{"compound": "Mg2Pd5Sn", "space_group": "Pbam, #55", "method": "r²SCAN", "B0 [GPa]": 136}
{"compound": "KScMo2O8", "space_group": "P-3m1, #164", "method": "r²SCAN", "B0 [GPa]": 36}
{"compound": "Sr4Ga3Ge", "space_group": "Amm2", "method": "r²SCAN", "B0 [GPa]": 34}
{"compound": "LiTaSe3", "space_group": "C2, #5", "method": "r²SCAN+rVV10", "B0 [GPa]": 31}
{"compound": "Li2B3O4F3", "space_group": "P212121, #19", "method": "r²SCAN+rVV10", "B0 [GPa]": 37}
{"compound": "Rb3Mn2Cl7", "space_group": "I4/mmm, #139", "method": "r²SCAN+U+rVV10", "B0 [GPa]": 29}
{"compound": "GaAl2N3", "space_group": "Cm, #8", "method": "r²SCAN+rVV10", "B0 [GPa]": 209}
{"compound": "Sr3(BO3)P", "space_group": "P63/mmc, #194", "method": "r²SCAN+rVV10", "B0 [GPa]": 63}
{"compound": "Zr2MnB2", "space_group": "P4/mbm, #127", "method": "r²SCAN", "B0 [GPa]": 91}
{"compound": "Ge2SiP3", "space_group": "C2/m, #12", "method": "r²SCAN+D4", "B0 [GPa]": 34}
{"compound": "VNiP", "space_group": "Pnma", "method": "r²SCAN", "B0 [GPa]": 182}
{"compound": "SrTa7O9", "space_group": "P4/mmm, #123", "method": "r²SCAN", "B0 [GPa]": 237}
{"compound": "Fe7Si4O16", "space_group": "P21/c, #14", "method": "r²SCAN+U", "B0 [GPa]": 137}
{"compound": "SrInAlTe4", "space_group": "P4/nbm, #125", "method": "r²SCAN", "B0 [GPa]": 24}
{"compound": "GeAs2Te4", "space_group": "R-3m", "method": "r²SCAN+D4", "B0 [GPa]": 37}
{"compound": "Ca3Re4Ge4", "space_group": "I-43m, #217", "method": "GGA-PBEsol", "B0 [GPa]": 114}